Computed values

[r²SCAN] Rb4K4Ag4AsP3 (Cm): RbKAgP–RbKAgAs mixing energy (P21/m endmembers as reference) = 0.559 meV per atom
[GGA-PBEsol] monoclinic Rb2K2Ag2AsP (#6): RbKAgP–RbKAgAs mixing energy (P21/m endmembers as reference) = 0.639 meV per atom